Computed values

A Mg-on-Ca substitution in fluorite CaF$_2$ was studied in r2SCAN, where its shortest Mg–F bond length, q = 0 equals 2.08 Å, its off-center distance of the Mg dopant, charge state 0 equals 0.04 Å, its shortest Mg–F bond length, q = -2 equals 2.11 Å and its off-center distance of the Mg dopant, charge state -2 equals 0.48 Å.